DFT results

r2SCAN+rVV10 gives the band of the antisymmetric C-H stretch of CH3 bonded to Si (6 modes per cell) at the reacting site before the step O-SiMe3* + InMe3 → O-InMe2* + SiMe4 (earlier: SiMe3(NMe2) binds at O-H and loses NMe2 as HNMe2) on hydroxylated (101) face of α-cristobalite SiO2 with 4.9 OH nm⁻² present as single silanols (slab model with a cell area of 1.6 nm²) (remark: not checked against measurements) an IR intensity per cell from the dynamic dipole normal to the surface of 16 km/mol.
rev-vdW-DF2 gives the band of the antisymmetric Hf-O stretch of O bonded to three Hf and Mo (mixed with the Hf-O stretch of O bonded to Hf and Mo; Mo-O stretch of O bonded to three Hf and Mo; one mode per cell) at the reacting site after the step O-H* + MoO2Cl2 → O-MoO2Cl* + HCl on hydroxylated (-111)-oriented monoclinic HfO2 surface with 2.3 × 10¹⁴ terminal and 2.3 × 10¹⁴ bridging OH per cm² (slab model with a cell area of 1.3 nm²) (remark: not checked against measurements; the product may have lower forms; less sure, as it couples to atoms that were held) an IR intensity per cell from the dynamic dipole normal to the surface of 0.9 km/mol.
PBEsol gives the band of the symmetric Si-H stretch of SiH2 bonded to two Ge (one mode per cell) at the reacting site before the step SiH2* → SiH* + H* (bridging neighbouring atoms of two dimers in one row (Ge and Ge)) on Ge-topped Si(001)-2×1 surface, otherwise adsorbate-free (slab model with a cell area of 2.4 nm²) (remark: not checked against measurements) an IR intensity per cell from the dynamic dipole normal to the surface of 20 km/mol.